DFT results

compound & space group & method & result & experiment \\
\hline
zircon-type NbBO$_4$ & - & DD-r2SCANH with spin-orbit coupling & calculated VBM–CBM gap 4.71 eV & - \\
Cd$_2$ZnTe$_3$ & No. 9 & r2SCAN+rVV10 & ρ 5.76 g/cm^3; energy relative to competing phases 4 meV per atom; cohesive energy 2.48 eV/atom & - \\
6H-carborundum & - & r²SCAN & ρ 3.22 g/cm^3; energy relative to competing phases -300 meV per atom; cohesive energy 6.44 eV/atom & density 3.21 g/cm³ (6H), cohesive energy 6.34 eV per atom (6H) \\
HgIn$_4$Te$_3$ & No. 13 & Boltzmann equation in r2SCAN+rVV10 & ⟨Γ/ω⟩ (phonon BTE, r2SCAN, 300 K) 7.51 % & - \\
Y$_4$Bi$_3$Te & No. 166 & r²SCAN & ω$_p$,mid/ω$_p$,max (principal values) 1; solar absorptance α$_s$ (flat surface) 61 %; luminous transmittance in daylight (10 nm film) 34 %; −ε′/ε″ (633 nm) 0.00; 633 nm reflectivity 39 %; 633 nm reflectivity contrast between light polarizations 2 points & - \\
TlBa$_2$FeO$_5$ & No. 46 & r2SCAN+U & E$_{form}$ -2.11 eV/atom & - \\
ordered Mg$_{0.5}$Cd$_{0.5}$Se & No. 31 & r2SCAN+rVV10 & B$_0$ 52 GPa & - \\
Lu$_2$GeO$_5$ & No. 15 & HSE06 & calculated smallest direct gap 5.55 eV & - \\